First-principles data

- La$_{2}$Y$_{2}$ScAl$_{3}$O$_{12}$ [P$\bar{4}$]: PBEsol cell volume per atom 10.9 Å^3/atom
- LaAgSb$_{2}$ [P4/nmm]: PBEsol cell volume per atom 25.5 Å^3/atom
- delta′-NbN [P6$_{3}$/mmc], (10$\bar{1}$0) slab, film 10.3 angstroms in thickness: LDA work function Φ 3.34 eV [experiment: NbN (phase not stated): work function 3.92 eV]
- GeSiCSn [P3m1], (11-20) surface, 3.7 Å film: PBEsol mean nearest-neighbour distance 1.996 Å, distance between the top and bottom atomic planes of the slab 2.921 Å, minimum distance between any two atoms 1.776 Å
- Ru [Fm$\bar{3}$m], (111) slab, film 13.2 angstroms in thickness: PBE surface energy σ 2.35 J/m^2
- Te6O11Br2 [Cmcm], neutral O interstitial, 38-atom cell: HSE06@PBE (remark: doubtful) theoretical largest eigenvalue gap in the neighborhood of the Fermi level 2.453 eV
- SnSSe [P3m1]: HSE06@PBE theoretical min. direct gap 1.551 eV
- TiTaCN [R3m], neutral C$_{i}$ defect, supercell size: 28 atoms: PBEsol DOS near E$_{F}$ (about ±0.4 eV) 0.341 states/eV per atom
- zinc-blende SnC [F-43m], Bi substituting for Sn, 1 in 16: PBEsol ΔE$_{sub}$ 2.49 eV
- BiSbSeTe$_{2}$, neutral Va$_{Sb}$ defect in a sheet, supercell size: 35 atoms: PBE vertical height h between the lowest and highest atoms 7.164 Å, mean outward NN displacement Δr around the defect 0.061 Å, largest atomic shift in the host crystal 0.110 Å
- GdRuPdSi$_{2}$ [I$\bar{4}$m2]: SevenNet-l3i5 (machine-learned potential) G$_{VRH}$ 44.46 GPa, Young's modulus E in the Hill approximation 121.0 GPa, single-crystal elastic constant C11 192.2 GPa, single-crystal elastic constant C12 123.2 GPa, single-crystal elastic constant C13 115.8 GPa, single-crystal elastic constant C33 208.6 GPa
- Li2AgSn2 [I41/amd]: PBEsol heat of formation -0.35 eV atom⁻¹
- NbWS$_{4}$ [Pmmn]: PBE DOS near E$_{F}$ (about ±0.4 eV) 0.427 states/eV per atom
- Y$_{3}$TlZnAs$_{3}$P [R3m]: PET-OMat-S (machine-learned potential) cell volume per atom 32.3 Å^3/atom
- Sc$_{3}$In$_{2}$N$_{5}$ [C2/m]: PBEsol cell volume per atom 11.8 Å^3/atom
- AsSbSTe$_{2}$, neutral S$_{As}$ defect in a sheet, 35-atom simulation cell, biaxially strained in-plane by +1.5%, relative to the pure elements: PBEsol energy of formation 0.89 eV